orthorhombic Pa$_2$Pb$_2$S$_7$ (Imm2, #44) / DFT-r2SCAN / electron effective mass: 10.00 electron masses
orthorhombic Pd$_2$RuNb (Pmma, #51) / DFT-r2SCAN / electrons per atom (filled shells, Nb 4d): 4.0 / band centre from the Fermi level (filled shells, Nb 4d): -3.16 eV / electrons per atom (filled shells, Ru 4d): 7.3 / band centre from the Fermi level (filled shells, Ru 4d): -2.69 eV / electrons per atom (filled shells, Pd 4d): 9.2 / band centre from the Fermi level (filled shells, Pd 4d): -3.35 eV
Mg4MnTe4Se (I-4) / r2SCAN+rVV10 / electron effective mass: 1.40 electron masses
monoclinic HgAg$_2$GeTe$_3$S (Cm, #8) / r2SCAN+rVV10 / elastic constant (C44): 17.6 GPa / elastic constant (C55): 21.4 GPa / elastic constant (C66): 8.6 GPa / elastic constant (C15): -3.1 GPa / elastic constant (C25): -0.4 GPa / elastic constant (C35): -2.4 GPa
C3H9ClN2O2 (P21) / r2SCAN+rVV10 / distance to the next valence band: 0.00 eV
monoclinic GaAu$_2$Ag$_6$ (C2/m, #12) / DFT-r2SCAN / density: 11.8 g/cm³
tetragonal AgLi$_2$KI$_4$ (I$\bar{4}$2m, #121) / r2SCAN+rVV10 shifted to the HSE06 gap / refractive index at long wavelengths: 1.92 / electronic permittivity: 3.70 / refractive index at 589 nm: 1.98 / birefringence at long wavelengths: 0.060 / birefringence at 589 nm: 0.066 / Abbe number: 22
orthorhombic FeLa$_2$C (Immm, #71) / r2SCAN+rVV10 / elastic constant (C11): 199 GPa / elastic constant (C12): 11.1 GPa / elastic constant (C13): 15.8 GPa / elastic constant (C22): 95.8 GPa / elastic constant (C23): 22.0 GPa / elastic constant (C33): 52.7 GPa
monoclinic C$_4$H$_5$N$_5$O$_4$ (Pc, #7) / r2SCAN+rVV10 / electron effective mass: 5.00 electron masses
tetragonal La$_3$Si$_6$N$_{11}$ (P4bm, #100) / DFT-r2SCAN / gap slope with pressure: 9.0 meV/GPa / calculated gap slope with log volume: -1.45 eV / calculated least direct gap slope with log volume: -1.44 eV / hydrostatic bulk modulus: 161 GPa
PtGa (P213) / DFT-r2SCAN / mean Bader basin volume (Pt): 18.8 Å³ / mean Bader basin volume (Ga): 11.0 Å³
CaZnSiO4 (Cmcm) / DFT-r2SCAN / electron density of states mass: 0.41 m_e / effective density of conduction states at 300 K: 6.6e+18 per cm³ / distance to the next conduction band: 2.39 eV / hole mass: 3.7 m_e / hole density of states mass: 6.1 m_e / effective density of valence states at 300 K: 3.8e+20 per cm³
monoclinic In$_3$Ir$_2$Ca$_2$ (C2/m, #12) / DFT-r2SCAN / nearest neighbours (Ir–In): 2.68 Å / nearest neighbours (Ca–Ir): 2.96 Å
rhombohedral PtNiMn$_2$Sb$_2$ (R3m, #160) / DFT-r2SCAN / states at Fermi level with spin-orbit coupling: 0.31 per eV per atom
trigonal Eu$_8$C$_4$N$_7$I$_9$ (P3m1, #156) / r2SCAN+rVV10 / mean Bader charge (Eu): 1.55 e / mean Bader charge (C): 1.47 e / mean Bader charge (N): -1.65 e / mean Bader charge (I): -0.75 e
monoclinic Al$_2$Ni$_4$LaCa$_2$ (C2/m, #12) / DFT-r2SCAN / elastic constant (C46): 6.9 GPa